* rhodium aluminide [Pm-3m], V_Rh–He complex, He coordination: 8 Al + 6 Rh: r²SCAN shortest He-Al distance 2.52 Å, shortest He-Rh distance 3.02 Å, distance of He from the nearest ideal Rh site (a vacated one) 0.00 Å